PBEsol gives In3Se4 (R-3m) (compare: mixture) a V0 (PBEsol) of 24.91 Å3/atom and an E_f (PBEsol) of -0.499 eV per atom.